{"formula": "titanium tungsten molybdenum telluride Ti2WMoTe8", "sg": "P-6m2, no. 187", "case": "neutral missing titanium atom (VTi), 48-atom host supercell", "xc": "DFT (LDA)", "density of states N(E) averaged over approximately EF ± 0.4 eV [states/eV per atom]": 0.363}
{"formula": "Ge2Si7C", "sg": "R3m, no. 160", "case": "neutral missing silicon atom (VSi) (site 1 of 7), 30-atom host supercell", "xc": "DFT-PBEsol", "remark": "doubtful: it relaxed to a cell whose proportions differ from the given one's by over 8%", "density of states N(E) averaged over approximately EF ± 0.4 eV [states/eV per atom]": 0.183}
{"formula": "LaCN2Cl", "sg": "P21/m, no. 11", "xc": "DFT-r2SCAN", "bulk modulus [GPa]": 83}
{"formula": "cadmium zinc oxide CdZn4O5", "sg": "I-4, no. 82", "case": "(100) facet, d_slab = 7.3 Å", "xc": "HSE03", "E_vac − E_CBM [eV]": 4.61}
{"formula": "CsAsH", "sg": "C2/m, no. 12", "xc": "r2SCAN+D3(BJ)+SOC", "hole conductivity effective mass (directional harmonic mean) [m_e]": 0.606}
{"formula": "CoFe", "sg": "Pm-3m", "case": "(110) surface, 5.9 Å film", "xc": "SevenNet-0 (machine-learned potential)", "γ_surf [J m⁻²]": 2.10}
{"formula": "Cd2Zn2STe3", "sg": "Cmm2, no. 35", "xc": "PBE0", "remark": "doubtful: it includes the strain energy of another functional's geometry", "mixing enthalpy with respect to P-43m Cd4STe3 and P-43m Zn4STe3 [meV per atom]": 11.12}
{"formula": "rubidium copper bromide RbCu2Br3", "sg": "Cmcm, no. 63", "case": "iodine at the bromine position (IBr) (4-fold site), substituted fraction x = 1/12", "xc": "WC", "calculated largest energy gap near the Fermi level [eV]": 1.774, "calculated energy gap between occupied and unoccupied states [eV]": 1.774}
{"formula": "barium strontium calcium oxide BaSr2CaO4", "sg": "P4/mmm, no. 123", "xc": "LDA (VWN)", "CBM effective mass [m_e]": 0.53}
{"formula": "Sc5ZrIn4 intermetallic", "sg": "P4/mmm, no. 123", "case": "(110) facet, d_slab = 9.3 Å", "xc": "DFT-r2SCAN", "γ_surf [J m⁻²]": 1.11}
{"formula": "AgCuIn4", "sg": "Cccm", "case": "neutral In vacancy (site 2 of 2), 36-atom cell, from the pure elements", "xc": "DFT-r2SCAN", "E_f [eV]": 0.59}
{"formula": "SnSSe", "sg": "P63mc, no. 186", "xc": "rev-vdW-DF2", "hole conductivity effective mass (directional harmonic mean) [m_e]": 0.817}
{"formula": "Zr2CaTeO8", "sg": "Cmmm, no. 65", "case": "phosphorus at the oxygen position (PO) (next to 1 Ca, 1 O and 2 Zr), x_P = 12.5%", "xc": "LDA (VWN)", "net magnetic moment of the simulation cell (spin only) [μB]": 1, "highest spin magnetic moment among all atomic sites [μB]": 0.433}
{"formula": "Al4GaN2P3 (100) surface", "sg": "I-4m2, no. 119", "case": "d_slab = 3.6 Å", "xc": "mBEEF", "calculated smallest valence-to-conduction band gap at the same k-point [eV]": 1.759}
{"formula": "A15 triniobium aluminide", "case": "iron at the niobium position (FeNb), substituted fraction x = 1/24", "xc": "DFT-PBEsol", "substitution energy [eV]": 0.21}
{"formula": "AlB6P5As2", "sg": "Cm, no. 8", "case": "neutral aluminum-on-phosphorus antisite (AlP) (site 2 of 5), supercell size: 42 atoms, reference: pure elements", "xc": "r2SCAN-L", "remark": "doubtful: it includes the strain energy of another functional's geometry", "E_f [eV]": 1.59}